Computed values

Task: estimate the r²SCAN result for a Mg atom occupying a Si lattice site next to H in an interstitial position in 4H-silicon carbide (No. 186) (4H polytype, charge -1, Cs symmetry, local vibrational mode: the 2nd highest of 3, a bend or wag of H across its bond to C).
Answer: vibrational frequency in the harmonic approximation 1259 cm-1 and harmonic wavenumber for ¹²C → ¹³C isotopic substitution at a site 1.09 Å from the H atom of the defect 1254 cm-1

Q: What does rev-vdW-DF2 give for the band of the bend of OH bonded to two Hf (the lower in wavenumber of 2 such; 2 modes per cell) at the reacting site before the step O-H* + WF6 → O-WF5* + HF on hydroxylated (-111) face of monoclinic-phase HfO2 with singly coordinated OH at 2.3 nm⁻² and bridging OH at 2.3 nm⁻² (A_cell = 1.3 nm²) (remark: such values missed their lab check in r2SCAN+rVV10)?
A: The intensity-weighted ⟨ν̃_harm⟩ is 939 cm-1.

Task: estimate the PBEsol result for the band of the bend of SiH bonded to three Si (2 modes per cell) at the reacting site after the step GeH4(g) → GeH3* + H* (at an adatom and the nearest rest atom (bare Si and bare Si)) on clean Si(111)-2×2 with adatoms (A_cell = 1.5 nm²) (remark: the product may have lower forms).
Answer: intensity-weighted ⟨ν̃_harm⟩ 592 cm-1

Q: What does PBEsol give for the band of the Si-C stretch of CH3 bonded to Si (mixed with the motion of the slab's own bonds; 8 modes per cell) on α-cristobalite SiO2(101) with 4.9 Si-CH3 per nm² (A_cell = 1.6 nm²) (remark: such values missed their lab check in r2SCAN+rVV10; less sure, as it couples to atoms that were held)?
A: The intensity-weighted ⟨ν̃_harm⟩ is 754 cm-1.

Task: estimate the r²SCAN result for a C atom occupying a Si lattice site next to a Mg atom occupying a Si lattice site in beta-silicon nitride (charge -1, C1 symmetry, local vibrational mode: the highest of 3 found about its light atoms, mainly a stretch of N-C) (remark: further local modes may be missing).
Answer: vibrational frequency in the harmonic approximation 1440 cm-1, harmonic wavenumber ν̃ with the defect's carbon-12 atom replaced by carbon-13 1408 cm-1 and harmonic vibrational frequency with one ¹⁴N atom 1.32 Å from the defect's C replaced by ¹⁵N 1423 cm-1

Q: What does r²SCAN give for Al on Ga's site next to interstitial O in InGaZnO4 (P2/m) (Ga and Zn ordered in rows, charge +2, C1 symmetry, local vibrational mode: the 4th highest of 5, mostly of atoms other than the defect's O and Al) (remark: its lab check passed, but had no case like this; may lie within the host's longitudinal optical band)?
A: The vibrational frequency in the harmonic approximation is 734 cm-1.

Task: estimate the PBEsol at r²SCAN's lattice result for a C atom occupying an Al lattice site next to a Cl atom occupying an O lattice site in sapphire (alumina) (charge +2, C1 symmetry, local vibrational mode: the highest of 3, mainly a stretch of O-C) (remark: its lab check passed, but had no case like this).
Answer: vibrational frequency in the harmonic approximation 1461 cm-1

Task: estimate the rev-vdW-DF2 result for the band of the rock of CH3 bonded to C (mixed with the C-C stretch of CH3 bonded to C; the lower in wavenumber of 2 such; one mode per cell) at the reacting site after the step EtSH → SEt* + H* (EtSH dissociates at a bond to H) on bare molybdenum (110) substrate (A_cell = 1.1 nm²) (remark: such values missed their lab check in r2SCAN+rVV10; the product may have lower forms).
Answer: vibrational frequency in the harmonic approximation 942 cm-1